{"formula": "Cu2PdY3", "sg": "P4/mmm, tetragonal", "case": "neutral Cu-site vacancy (V_Cu), 24-atom cell", "xc": "r2SCAN+SOC", "density of states within about 0.4 eV of the Fermi level [states/eV per atom]": 0.714}
{"formula": "AuIr2Sc4", "sg": "R-3m, rhombohedral", "case": "Hf replacing Sc (Hf_Sc) (11-fold site), 1 in 16", "xc": "r2SCAN", "density of states within about 0.4 eV of the Fermi level [states/eV per atom]": 0.499}
{"formula": "ordered PbSe0.5Te0.5", "sg": "Pmm2, orthorhombic", "case": "neutral Te-site vacancy (V_Te), 32-atom cell, from the pure elements", "xc": "r2SCAN+SOC", "remark": "doubtful: it includes the strain energy of another functional's geometry", "defect formation energy [eV]": 1.87}
{"formula": "ordered Zr0.5Ti0.5O2(001) surface", "sg": "C2/m, monoclinic", "case": "14.4 Å film", "xc": "HSE06", "electron affinity [eV]": 3.10}
{"formula": "Ru4VZr5(110) surface", "sg": "P4/mmm, tetragonal", "case": "4.6 Å film", "xc": "HISS", "remark": "not the ground state; doubtful", "density of states within about 0.2 eV of the Fermi level [states/eV per atom]": 0.597}
{"formula": "CdCl6CsTl", "sg": "P312, trigonal", "case": "neutral Cl-site vacancy (V_Cl), 27-atom cell", "xc": "LDA", "net spin moment of the cell [μB]": 0.989, "largest spin moment on one atom [μB]": 0.371}
{"formula": "copper(II) aluminate spinel", "case": "Cl replacing O (Cl_O), 12.5% Cl", "xc": "HSE06", "density of states within about 0.4 eV of the Fermi level [states/eV per atom]": 0.000, "net spin moment of the cell [μB]": 1, "largest spin moment on one atom [μB]": 0.529}
{"formula": "Ge8IrNi2PtZr4", "sg": "Cm, monoclinic", "xc": "vdW-DF2", "density of states within about 0.4 eV of the Fermi level [states/eV per atom]": 0.416}
{"formula": "AlCrSe3", "sg": "P21/m, monoclinic", "case": "freestanding sheet, 2 layers", "xc": "rVV10", "cleavage energy [J/m2]": 0.32}
{"formula": "TaSn2", "sg": "P6222", "case": "(11-20) surface, 3.6 Å film", "xc": "PBEsol", "density of states within about 0.2 eV of the Fermi level [states/eV per atom]": 0.916}
{"formula": "InPtY2(110) surface", "sg": "P4/mmm, tetragonal", "case": "12.5 Å film", "xc": "r2SCAN+SOC", "density of states within about 0.2 eV of the Fermi level [states/eV per atom]": 0.682}
{"formula": "C2Ga2TaV3(11-20) surface", "sg": "P3m1, trigonal", "case": "7.4 Å film", "xc": "r2SCAN", "density of states within about 0.2 eV of the Fermi level [states/eV per atom]": 0.657}